DFT results

Rb3NaAu2Bi2 in Pm, #6 by r2SCAN+rVV10 shifted to the HSE06 gap -> n∞ 3.03, ε_inf 9.20, n at 589 nm 4.51, long-wavelength Δn 0.724, refractive-index anisotropy at 589 nm 2.262, lowest photon energy with direct absorption coefficient α_dir ≥ 1 μm⁻¹ 1.47 eV